First-principles data

According to PBEsol, Co7NiSi8 (R3) (-1.5% biaxial strain in the (0001) plane) has a strain along the (0001) plane normal of 1.193 %.